Calculated properties

TbTiNi (P4/nmm)
functional: revTPSS
theoretical density: 7.80 g cm⁻³
DOS at the Fermi level: 0.88 per eV per atom

Al3La6S14 (P3, No. 143)
functional: r²SCAN
theoretical density: 4.19 g cm⁻³
ΔE vs. competing phases: 42 meV/atom
cohesive energy per atom: 5.35 eV/atom
DOS at the Fermi level: 0.39 per eV per atom

Ba3MgTaNbO9 (P3m1)
functional: r²SCAN
theoretical density: 6.89 g cm⁻³
ΔE vs. competing phases: 0 meV/atom
cohesive energy per atom: 6.45 eV/atom

TiZnN2 (P3m1, No. 156)
functional: r²SCAN
theoretical density: 5.54 g cm⁻³
ΔE vs. competing phases: 44 meV/atom
cohesive energy per atom: 4.95 eV/atom

Hf2SnC MAX phase (P63/mmc)
functional: r2SCAN+rVV10
theoretical density: 11.80 g cm⁻³
ΔE vs. competing phases: -23 meV/atom
cohesive energy per atom: 7.01 eV/atom
DOS at the Fermi level: 0.37 per eV per atom
experiment: density 11.8 g/cm³

GaZn2O2N (Cmc21, No. 36)
functional: r2SCAN+rVV10
theoretical density: 5.88 g cm⁻³
ΔE vs. competing phases: 18 meV/atom
cohesive energy per atom: 4.15 eV/atom

HfCdZn4 (F-43m), no spin
functional: r²SCAN
theoretical density: 9.41 g cm⁻³
cohesive energy per atom: 2.22 eV/atom
DOS at the Fermi level: 0.391 per eV per atom

Ta3Nb (P4/mmm)
functional: r2SCAN+rVV10
theoretical density: 14.77 g cm⁻³
ΔE vs. competing phases: 5 meV/atom
cohesive energy per atom: 7.95 eV/atom
DOS at the Fermi level: 1.26 per eV per atom